DFT results

[DFT (PBEsol)] MgZn5Se6 (space group P3m1): Debye temperature from elastic constants = 260.0 K